First-principles data

## CH3C(CH2)NC(CH3)NC(CH2)CH2 adsorbate on Cu(111)
rev-vdW-DF2 results
shortest C–Cu bond length between adsorbate and surface: 2.08 Å
shortest N–Cu bond length between adsorbate and surface: 1.96 Å
longest intra-adsorbate C-C bond length: 1.51 Å
maximum C–N bond distance in the adsorbate: 1.41 Å

## amorphous oxide with a metal composition of In:Ga:Zn = 1:2:1, Ga atom (with a share of the trapped electrons; neighbours O at 1.84, 1.86 and 1.99 Å; nearest metal Ga at 2.47 Å; 1.64 Å from the defect) at an O vacancy (charge 0; the missing O was bonded to 3 Ga; nearest metals Ga at 1.6 Å, Ga at 1.6 Å, Ga at 2.4 Å, Ga at 3.2 Å and Zn at 3.4 Å)
HSE06 ΔSCF on r²SCAN geometries results
remark: not checked against measurements; a learned potential made the glass
E_B(Ga 2p) − ⟨E_B(Ga 2p, defect-free film)⟩: -0.57 eV

## amorphous InGaZnO4, Zn atom (bonded to 4 O; 2.43 Å from the defect) at interstitial H (charge +1; as a hydroxyl; nearest metals Ga at 2.4 Å, Zn at 2.4 Å, Zn at 2.5 Å, Zn at 2.8 Å and Ga at 2.9 Å)
HSE06 on r²SCAN geometries results
remark: such values missed their lab check; a learned potential made the glass
C_Q(⁶⁷Zn): -23.9 MHz

## cobalt-doped Hf0.5Zr0.5O2 in the polar Pca2_1 phase, Co on 6.25% of cation sites with compensating V_O on 3.12% of O sites, zero external stress, single Hf15Zr15Co2O62 SQS cell, lowest-lying free (unconstrained) switching path found, 32-f.u. cell
HSE06 on r²SCAN+rVV10 geometries results
remark: not checked against measurements
energy barrier to polarisation reversal, ΔE_b: 25.5 meV per formula unit

## CH3NCH2* dissociation into CH3NCH* and H* on the Si-terminated C49-TiSi2(021) surface (a < c < b)
optB88-vdW//rev-vdW-DF2 results
remark: the same calculation in rev-vdW-DF2 missed its lab check
barrier height from the adsorbed reactant to the transition state: 0.66 eV
transition-state energy referenced to the vapour-phase reactant: -1.01 eV

## amorphous SiO2 with 4.1 OH per nm², reaction O-H* + CoCp2 → O-Co(C5H5)* + CpH (CoCp2 = bis(cyclopentadienyl)cobalt) at a full inhibitor layer of (dimethylamino)trimethylsilane (bound by SiMe3(NMe2) + H* → SiC3H9* + C2H7N; 2.8 per nm²), 1.45 nm² cell
optB88-vdW//r²SCAN+rVV10 results
remark: not checked against measurements; one patch of a glass that a learned potential made; the slab has a lower form
reaction energy including product desorption, relative to the separated reactants: 0.84 eV

## m-Hf0.5Zr0.5O2 (P21/c), epitaxially strained to the (001) plane of the polar phase at +3% biaxial strain, in its own lowest-energy orientation, single Hf16Zr16O64 SQS
r²SCAN+rVV10 results
average dynamical charge of Hf, Born (transverse): 5.17 e
average dynamical charge of Zr, Born (transverse): 5.24 e
average dynamical charge of O, Born (transverse): -2.60 e

## amorphous InGaZnO4 with an amorphous SiO2 overlayer, O vacancy with added H (charge +3; 1.8 Å into the amorphous InGaZnO4 from the interface; nearest its centre are H at 0.0 Å, O at 1.0 Å and O at 1.8 Å) in a stack
PBEsol on HSE06 geometries results
remark: atoms' shifts narrowly missed their lab check; one small model of the interface; includes a wider rearrangement of the stack; atoms move off their sites; the passivant doesn't stay bonded at the defect
defect-induced initial-state ΔE_B(O 1s) for one atom at a distance of 1.0 Å from the defect center: 2.04 eV
defect-induced initial-state ΔE_B(O 1s) for one atom at a distance of 1.8 Å from the defect center: 1.12 eV
defect-induced initial-state ΔE_B(In 3d) for one atom at a distance of 2.6 Å from the defect center: 1.68 eV
defect-induced initial-state ΔE_B(In 3d) for one atom at a distance of 2.7 Å from the defect center: 1.23 eV
defect-induced initial-state ΔE_B(Ga 2p) for one atom at a distance of 2.7 Å from the defect center: 0.64 eV
defect-induced initial-state ΔE_B(O 1s) for one atom at a distance of 2.7 Å from the defect center: 0.52 eV

## amorphous oxide with a metal composition of In:Ga:Zn = 4:2:3, Zn atom (bonded to 4 O; 3.49 Å from the defect) at an O vacancy (charge 0; the missing O was bonded to 2 In and 2 Ga; nearest metals Ga at 1.5 Å, Ga at 1.9 Å, In at 2.4 Å, In at 2.5 Å and Zn at 3.5 Å)
HSE06 on r²SCAN geometries results
remark: such values missed their lab check; a learned potential made the glass; it may ionize in a larger cell
C_Q(⁶⁷Zn): -23.1 MHz

## tetragonal BaTiO3 in P4mm, W on Ti's site
DD-RSH-CAM results
remark: the perfect host is probably unstable at 0 K; a further charge may be stable
highest stable defect charge state: 2 e
q_min (lowest stable charge state): 0.00 e

## sinoite (Si2N2O), silicon vacancy, μ_tot(q = 0) = 0 μB, μ_tot(q = -1) = 1 μB, q = -1 in a metastable atomic configuration
HSE06 results
remark: one charge is never the lowest (negative U); such barriers missed their lab check, and real ones can be far lower
classical electron capture barrier at charge 0 from the configuration coordinate diagram: 1.19 eV
Marcus barrier height for electron trapping at the defect with charge 0: 1.09 eV
classical hole capture barrier at charge -1 from the configuration coordinate diagram: 1.18 eV
Marcus barrier for valence-band hole capture by the -1 charge state: 0.91 eV

## dissociation of adsorbed RuO4 into adsorbed RuO3 and O on H-precovered Ru(0001) (7.9 H atoms per nm²), supercell area of 1.02 nm²
r²SCAN+rVV10//rev-vdW-DF2 results
remark: the same calculation in rev-vdW-DF2 missed its lab check on clean surfaces' barriers; an adsorbed state may be short-lived; it may split as it lands; no saddle, as the path falls straight to the products; the top lies below the separated reactants or products
top of the proposed energy profile, referenced to the adsorbed reactant: -0.06 eV